First-principles data

TeMoO6 [P4/mbm] / HSEsol / calculated lowest direct bandgap: 1.308 eV
Hf2KO6Sc [P4/mmm] / MACE-MPA-0 (machine-learned potential) / V/N: 13 Å³/atom
CrS4V [P-6m2] / optB86b-vdW / magnetic moment per atom: 0.1 μB per atom
yttrium tantalate [P-4m2] / PBE / unit-cell edge length a: 3.585 angstrom / c: 5.435 angstrom / mass density: 7.938 g/cc / mean NN distance: 2.100 angstrom [observed: YTaO4 (phase not stated): density = 7.5 g/cm³ (Nb-activated phosphor)]